Calculated properties

DD-PBE0 on HSE06 geometries predicts that Al on Si's site next to a vacancy of N in β-Si3N4 [P63/m] (charge -1, spin 1/2, on the N site with 3 Si at a mean 1.73 Å, about Cs symmetry, nucleus: Si with 3 N at 1.76 to 1.78 Å, with the most spin) has a net unpaired spin inside the atomic Voronoi polyhedron of 0.302 electrons.

HSE06 predicts that the complex formed by substitutional In and the Si self-interstitial in diamond cubic Si [Fd-3m] (charge 0, spin 1/2, about Cs symmetry, nucleus: In with 5 Si at 2.44 to 2.79 Å, part of the defect, 2.52 Å from the atom with the most spin) (remark: probably depends on the cell's size) has a net unpaired spin inside the atomic Voronoi polyhedron of 0.034 electrons, a net s-electron spin within the atom's projector augmented-wave sphere of 0.002 electrons, a p contribution to the site's PAW-sphere spin magnetisation of 0.028 electrons and a d contribution to the site's PAW-sphere spin magnetisation of 0.004 electrons.

HSE06 predicts that a C-for-O substitution in ferroelectric orthorhombic HfO2 (charge -1, spin 1/2, on the O site with 4 Hf at a mean 2.18 Å, about C1 symmetry, nucleus: Hf with 6 O at 2.04 to 2.28 Å and 1 C at 2.19 Å, 2.19 Å from the atom with the most spin) (remark: the electron may be partly the host's own) has a net unpaired spin inside the atomic Voronoi polyhedron of 0.058 electrons, a net s-electron spin within the atom's projector augmented-wave sphere of 0.002 electrons, a p contribution to the site's PAW-sphere spin magnetisation of 0.004 electrons and a d contribution to the site's PAW-sphere spin magnetisation of 0.053 electrons.

PBEsol on HSE06 geometries gives the C self-interstitial in 4H-SiC (4H polytype, charge +1, spin 1/2, about C1 symmetry, nucleus: Si with 4 C at 1.82 to 1.87 Å, 1.82 Å from the atom with the most spin) a net unpaired spin inside the atomic Voronoi polyhedron of 0.028 electrons.

DD-PBE0 on HSE06 geometries predicts that B on Ge's site next to a vacancy of Ge in diamond-cubic Ge [Fd-3m] (at the measured lattice, charge 0, spin 1/2, about Cs symmetry, nucleus: Ge with 4 Ge at 2.44 to 2.47 Å, 4.11 Å from the atom with the most spin, mean of 2 alike) (remark: sensitive to the k-mesh) has a net unpaired spin inside the atomic Voronoi polyhedron of 0.036 electrons.

PBEsol on HSE06 geometries predicts that F at an interstitial site in alpha-quartz SiO2 (charge 0, spin 1/2, about C1 symmetry, nucleus: Si with 4 O at 1.60 to 1.68 Å, 1.68 Å from the atom with the most spin) has a net unpaired spin inside the atomic Voronoi polyhedron of -0.004 electrons.

HSE06 gives a germanium–silicon divacancy in zinc-blende SiGe (an ordered alloy, charge -3, spin 1/2, about C1 symmetry, nucleus: Si with 4 Ge at 2.41 to 2.45 Å, 5.57 Å from the atom with the most spin) (remark: sensitive to the k-mesh) a net unpaired spin inside the atomic Voronoi polyhedron of 0.035 electrons, a net s-electron spin within the atom's projector augmented-wave sphere of 0.004 electrons and a p contribution to the site's PAW-sphere spin magnetisation of 0.013 electrons.

PBEsol on HSE06 geometries predicts that a Ga-for-Hf substitution in HfZrO4 [Pc] (polar orthorhombic phase, Hf and Zr in alternate (001) planes, charge 0, spin 1/2, about C1 symmetry, nucleus: Hf with 7 O at 2.03 to 2.28 Å, 3.77 Å from the atom with the most spin) (remark: a lower, rearranged state exists) has a net unpaired spin inside the atomic Voronoi polyhedron of -0.001 electrons.